DFT results

Crystal  System  Functional  Remark  log10 of the pseudo-first-order rate constant in s⁻¹ at 100 Pa of co-reactant and 200 °C  log10 of the pseudo-first-order rate constant in s⁻¹ at 100 Pa of co-reactant and 300 °C  log10 of the pseudo-first-order rate constant in s⁻¹ at 100 Pa of co-reactant and 400 °C
gas-phase reaction V(NEtMe)4 + NH3 → V(NH2)(NEtMe)3 + HNEtMe  -  transition-state theory on ωB97M-V//PBE0-D3(BJ)  not checked against measurements; the barrier from the reactants' complex may be much higher  -6.9  -5.5  -4.4
gas-phase reaction Ru(hfac)2 + H2O → Ru(OH)(hfac) + Hhfac  hfac: hexafluoroacetylacetonato  transition-state theory on ωB97M(2)//PBE0-D3(BJ)  not checked against measurements; the saddle lies below the separated products; a ground state's spin is unsure; a lower saddle may have been missed; the barrier from the reactants' complex may be much higher  -12.4  -9.8  -8.0
the gas-phase reaction AlCp3 + H2O → AlCp2(OH) + CpH  -  transition-state theory on PBE0-D3(BJ)  not checked against measurements; the reactants first form a complex; the barrier from the reactants' complex may be much higher  4.8  4.2  3.8
the gas-phase reaction Si(OtBu)4 + H2S → Si(OtBu)3(SH) + tBuOH  -  transition-state theory on ωB97M(2)//ωB97M-V  not checked against measurements; the barrier from the reactants' complex may be much higher  -17.5  -14.1  -11.6
the gas-phase reaction Rh(Me-amd)(C2H4)2 + NH3 → Rh(NH2)(C2H4)2 + HMe-amd  Me-amd: N,N'-dimethylacetamidinato  transition-state theory on CCSD(T)//PBE0-D3(BJ)  not checked against measurements; the saddle lies below the separated products; the barrier from the reactants' complex may be much higher  -6.9  -4.1  -2.2
gas-phase reaction SbH3 + H2O → SbH2(OH) + H2  -  transition-state theory on r²SCAN-D4//PBE0-D3(BJ)  not checked against measurements; the barrier from the reactants' complex may be much higher  -13.5  -10.6  -8.5
the gas-phase reaction Sn(tBu)(NMe2)3 + NH3 → Sn(tBu)(NH2)(NMe2)2 + HNMe2  -  transition-state theory on CCSD(T)//PBE0-D3(BJ)  not checked against measurements; the barrier from the reactants' complex may be much higher  -3.6  -2.6  -1.8
gas-phase reaction Sb(OiPr)3 + NH3 → Sb(NH2)(OiPr)2 + iPrOH  -  transition-state theory on ωB97M(2)//PBE0-D3(BJ)  not checked against measurements; the barrier from the reactants' complex may be much higher  -5.1  -3.8  -2.9